First-principles data

1. Pd9CuSn2 [P4/mmm, no. 123], In on the Pd site (In_{Pd}) (site 1 of 4), on 1 of 18 sublattice sites: r2SCAN lattice constant a 4.021 Å, lattice constant c 11.57 Å, average distance from the impurity site to the 12 nearest atoms 2.767 Å, lattice volume change on a per-atom basis 1.137 %
2. Cu10In5B5Se19Br [P1, no. 1]: r2SCAN lattice constant a 10.21 Å, unit-cell parameter b 10.27 Å, lattice constant c 10.34 Å
3. La4SbSe3 [Pmmm, no. 47]: r2SCAN lattice constant a 4.407 Å, unit-cell parameter b 6.235 Å, lattice constant c 8.783 Å, crystal density 6.292 g/cm^3, nearest-neighbor distance averaged over all atoms 3.085 Å, Se–neighbour distance averaged over the 6 closest atoms 3.100 Å
4. ordered AlP0.6As0.4 [Cm, no. 8], S on the P site (S_{P}) (site 2 of 3), on 1 of 15 sublattice sites: r2SCAN lattice constant a 13.01 Å, unit-cell parameter b 3.930 Å, lattice constant c 9.607 Å, average distance from the impurity site to the 4 nearest atoms 2.448 Å, lattice volume change on a per-atom basis -0.368 %
5. Hf5TiN6 [P-6m2]: r2SCAN lattice constant a 3.114 Å, lattice constant c 16.13 Å
6. Co13Pd [Cm, no. 8]: PBEsol lattice constant a 9.097 Å, unit-cell parameter b 2.498 Å, lattice constant c 13.47 Å
7. Nb3Mo4 [R-3, no. 148], Ta on the Nb site (Ta_{Nb}), 16.7% Ta doping: r2SCAN lattice constant a 12.00 Å, lattice constant c 5.561 Å, average distance from the impurity site to the 8 nearest atoms 2.783 Å, lattice volume change on a per-atom basis -0.042 %
8. rosiaite-type manganese antimonate, Bi on the Sb site (Bi_{Sb}), 25% Bi doping: HSE06 lattice constant a 5.265 Å, lattice constant c 4.681 Å, average distance from the impurity site to the 6 nearest atoms 2.080 Å, lattice volume change on a per-atom basis 2.208 %
9. B2 neptunium monotelluride: PBEsol lattice constant a 3.694 Å, crystal density 12.01 g/cm^3, nearest-neighbor distance averaged over all atoms 3.199 Å, shortest interatomic distance d_min 3.199 Å
10. two-layer pseudowollastonite (calcium metasilicate), Sc on the Ca site (Sc_{Ca}) (site 1 of 2), on 1 of 6 sublattice sites: r2SCAN lattice constant a 11.60 Å, unit-cell parameter b 6.800 Å, lattice constant c 10.61 Å, average distance from the impurity site to the 8 nearest atoms 2.479 Å, lattice volume change on a per-atom basis -1.176 %
11. C38-type manganese aluminum germanide, Co on the Al site (Co_{Al}), on 1 of 8 sublattice sites: r2SCAN lattice constant a 3.830 Å, lattice constant c 5.984 Å, average distance from the impurity site to the 9 nearest atoms 2.589 Å, lattice volume change on a per-atom basis -1.348 %
12. L12 Pt3Sn, Cu on the Sn site (Cu_{Sn}), 25% Cu doping: r2SCAN lattice constant a 3.985 Å, average distance from the impurity site to the 12 nearest atoms 2.788 Å, lattice volume change on a per-atom basis -2.948 %